Simulation summary

compound	symmetry	case	measured	functional	remark	result
CoPd2Ni	Pmm2	-	-	r2SCAN	-	density of states within about 0.2 eV of the Fermi level 0.784 states/eV per atom; mean Fermi velocity 3.763 10⁵ m/s; spin polarisation near the Fermi level -70.37 %; largest spin moment on one atom 2.192 μB
ordered PtSe1.25Te0.75	P3m1	-	-	PBE+D3(BJ)	-	density of states within about 0.4 eV of the Fermi level 0.330 states/eV per atom
FeSb2	Pnnm	(001) surface, 4.7 Å film	-	PBE	doubtful	density of states within about 0.2 eV of the Fermi level 1.124 states/eV per atom
rhombohedral lanthanum iron oxide	R-3c	neutral V_La center, calculated in a cell of 30 atoms	-	PBE	-	net spin moment of the cell 0.996 μB; largest spin moment on one atom 3.561 μB
ordered ScGa0.5Al0.5O3	R3	-	-	MACE-MPA-0+D3(BJ) (machine-learned potential)	-	elastic constant C44 86.10 GPa; highest zone-centre vibration of the computed cell 708.1 cm⁻¹; Poisson's ratio (Hill average) 0.295; longitudinal speed of sound in a polycrystal 8.306 km/s; transverse speed of sound in a polycrystal 4.476 km/s; elastic Debye temperature 682.0 K
ordered Hf0.5Zr0.5SiO4	I-4m2	neutral V_O center (site 1 of 2), calculated in a cell of 36 atoms	-	HSE06@PBE	-	calculated widest gap near the Fermi level 4.034 eV; calculated gap between filled and empty levels 4.034 eV
BiSc3Se2TeS3	-	isolated sheet	-	PBE+SOC	doubtful	electron affinity 5.1 eV
rutile vanadium(IV) oxide	-	(100) slab, 4.6 Å thick	VO2 (P21/c): work function 4.81 eV	PBEsol	doubtful	work function 5.4 eV